When one impact of a neutral 30 eV Ar atom on (0001) graphite surface (incident along the normal, on a line that passes 0.70 Å from C at the top and 0.72 Å from C at the top, slab at 0 K, at the moment of the greatest force on the projectile) is calculated with RPBE on r²SCAN geometries (remark: not checked against measurements; one trajectory, not a mean), the potential energy (relative to the slab at rest and the projectile far away) is 15.62 eV.

When one impact of a neutral 15 eV Ar atom on Cl-terminated Si(100)-(2×1) (one Cl per dimer atom) (incident along the normal, aimed at a point 0.1 Å from the highest atom, which is Cl, on a line that passes 0.10 Å from Cl 1.9 Å above the top and 0.67 Å from Si at the top, slab at 0 K, at the moment of the greatest force on the projectile) is calculated with PBEsol on r²SCAN geometries (remark: not checked against measurements; one trajectory, not a mean), the potential energy (relative to the slab at rest and the projectile far away) is 7.83 eV.

When one impact of a neutral 25 eV Cl atom on uncovered W(110) substrate (at normal incidence, aiming point 0.1 Å from the highest W atom, line of incidence 0.10 Å from surface W and 1.48 Å from W at a depth of 2.1 Å, substrate at 0 K, when the force on the projectile peaks) is calculated with PBEsol on r²SCAN geometries (remark: not checked against measurements; one trajectory, not a mean), the potential energy (relative to the slab at rest and the projectile far away) is 20.79 eV.

We ran r²SCAN+rVV10 on r²SCAN geometries on one impact of a neutral 35 eV Ar atom on rearranged form of amorphous SiO2 with F (incident along the normal, on a line that passes 0.56 Å from F 1.4 Å below the top and 0.92 Å from Si 2.3 Å below the top, slab at 0 K, at the moment of the greatest force on the projectile) (remark: not checked against measurements; one trajectory, not a mean; a learned potential made the glass) and found that its potential energy (relative to the slab at rest and the projectile far away) is 11.51 eV.